[rev-vdW-DF2//r²SCAN+rVV10] Mo(CO)6 adsorbed on bare monoclinic HfO2(-111), coverage 0.76 per nm², intact (remark: not checked against measurements): Ead (negative values indicate attraction to the surface) = -1.05 eV
[RPBE//rev-vdW-DF2] Nb(N(CH3)2)5 adsorbed on NbSi2(10-12) terminated by a plane of Si atoms (remark: the same calculation in rev-vdW-DF2 missed its lab check): adsorption energy, with more negative values meaning stronger binding = 0.63 eV, E_f (vs. Nb(s), CH4(g), NH3(g), H2(g)) = 12.50 eV